Calculated properties

compound, symmetry, system, method, remark, result, experimental value
α′-FeCo, -, -, r²SCAN, -, shear modulus G 119 GPa; elastic modulus (E) 297 GPa, -
pseudowollastonite-type strontium metasilicate, -, -, HSE06, -, formation enthalpy -3.13 eV/atom, formation enthalpy -390.4 kcal/mol (298 K)
kesterite CZGS, I-4, -, "strained cells' levels (r²SCAN, without spin-orbit coupling)", -, hole deformation potential 1.9 eV, -
BaAuSn, Imm2, -, "Eliashberg theory (on r²SCAN's linear response, with PBEsol's spin-orbit correction)", -, "electronic heat capacity coefficient calculated with r2SCAN, after any correction for spin-orbit interaction 2.44 mJ/(mol K²); anisotropic Eliashberg Tc (r2SCAN, with any spin-orbit correction) 0.0 K; EPC constant λ 0.29; superconducting Tc within the isotropic approximation to Eliashberg theory 0.0 K; λ⟨ω²⟩ (r2SCAN, with any SOC correction) 34 meV²; logarithmic moment ω_log of the Eliashberg spectral function at the r2SCAN level, after any spin-orbit correction 9.3 meV", -
α-lithia, -, -, r²SCAN+rVV10, -, bulk modulus 89 GPa, bulk modulus 90 GPa (anti-fluorite)
Ge2As2Te5, P-3m1, -, r²SCAN+D4, -, magnetization M 0.00 Bohr magnetons per atom, -
Sc3IrAl3Si2, P-62m, (10-10) face, r²SCAN, -, E_surf 1.54 J m⁻², -
Ga3O3(AsO4), R3m, (01-11) face, r²SCAN+rVV10, may be polar, E_surf 1.60 J m⁻², -
Nb2CAs MAX phase, -, -, r²SCAN+rVV10, -, formation enthalpy -0.78 eV/atom, -
BaCu2Se2, Pnma, (201) surface, r²SCAN, -, E_surf 0.54 J m⁻², -
corundum-type Mg4Ta2O9, P-3c1, -, the Bethe-Salpeter equation (on r²SCAN's bands), -, Eb^BSE (lowest singlet exciton) 1.233 eV; exciton singlet–triplet splitting 192.0 meV; lowest bright exciton oscillator strength for optimally polarised light 0.2 per nm³; total oscillator strength of the lowest bright exciton 0.12 per nm³; offset above S1 of the lowest singlet exciton that is not optically dark 25 meV; first bright exciton energy above S1 140 meV, -
Hf2GeSb3, P-4m2, -, r²SCAN, -, magnetization M 0.00 Bohr magnetons per atom, -
YTiSbO6, P312, -, "r²SCANh, of the electrons alone, at long wavelengths", -, Δn 0.194; real part of the refractive index 2.017, -
ZrMnSi, Pnma, (101) face, r²SCAN+rVV10, -, electron work function 3.66 eV, -
Cu2BeSiTe4, I-4, -, r²SCAN, -, calculated Kane energy parameter of the lowest vertical band-to-band transition 1.52 eV, -
Mg2CdZn2Te5, I-4m2, -, HSE06, -, V/N 32.1 Å3/atom, -
Nd5Sb3, P63/mcm, -, r²SCAN, -, lowest principal value of ρe-ph at 300 K from the r2SCAN functional 39.73 μΩ-cm, -
BaGaBi2, I4/mmm, -, r²SCAN+rVV10, -, shear modulus G 11 GPa; elastic modulus (E) 30 GPa, -
cubic antiperovskite Sr3SbN, -, -, r²SCAN+rVV10, -, shear modulus G 43 GPa; elastic modulus (E) 101 GPa, -
Sb2TeSe2, R3m, -, r²SCAN+rVV10, -, crystal density 6.05 g/cm3; energy relative to the most stable decomposition products 9 meV/atom; energy of cohesion 2.93 eV/atom, -
BiNbO4, Pbcn, (110) surface, r²SCAN+rVV10, -, E_surf 0.59 J m⁻², -
MgHfN2, I41/amd, -, HSE06, -, calculated bandgap energy 1.76 eV, -
tetragonal SBT, -, -, HSE06, -, calculated minimum direct band gap 4.18 eV, SrBi2Ta2O9 (Cmc21): band gap 3.94 eV (photoconductivity)
CaF2-type cobalt disilicide, -, -, PBEsol, -, shear modulus G 75 GPa; elastic modulus (E) 201 GPa, Young's modulus 160 GPa